First-principles data

Task: estimate the DFT (r2SCAN) result for La2PbHfO6 (P4/mmm) (remark: doubtful).
Answer: density of states within about 0.2 eV of the Fermi energy 0.620 states/eV per atom

Task: estimate the DFT (PBE) result for AlZr (P4/mmm) (remark: without LO-TO splitting).
Answer: highest optical phonon frequency at Γ 276 cm⁻¹

Q: What does revPBE give for half-Heusler lithium zinc arsenide?
A: The bulk modulus K is 51 GPa.

Task: estimate the DFT (r2SCAN) result for BaCaHf2O6 (P4/mmm) (on the lattice of BaSrHf2O6).
Answer: electron effective mass m* 0.50 m_e

Q: What does DFT (PBE) give for Zn3CdSe4 (Pmm2) ((100)-plane biaxial strain: +3.6%)?
A: The electron effective mass m* is 0.07 m_e.

Task: estimate the r²SCAN+rVV10 result for B2NAs (P-6m2).
Answer: cell volume per atom 13.5 Å³/atom

Task: estimate the DFT (PBEsol) result for Sn3MoS8 (R-3m) (remark: not the ground state; doubtful: it includes the strain energy of another functional's geometry).
Answer: formation enthalpy -0.40 eV per atom

Q: What does DFT (LDA) give for NbCr2Ta3C6 (P3)?
A: The density of states within about 0.4 eV of the Fermi energy is 0.480 states/eV per atom.

Q: What does rev-vdW-DF2 give for Nb2S2TeSe (R3m)?
A: The density of states within about 0.4 eV of the Fermi energy is 0.757 states/eV per atom.

Q: What does DFT (PBE) give for InAlO3 (R32) (remark: doubtful)?
A: The hole conductivity effective mass (directional harmonic mean) is 1.888 m_e.

Q: What does DFT (PBE) give for Pb2SnS3 (I4/mmm) (uniaxial [001] strain of +1.5%)?
A: The cell volume per atom is 26.8 Å³/atom.

Q: What does DFT (PBEsol) give for a sheet of TiBr2?
A: The CBM depth below vacuum is 4.04 eV.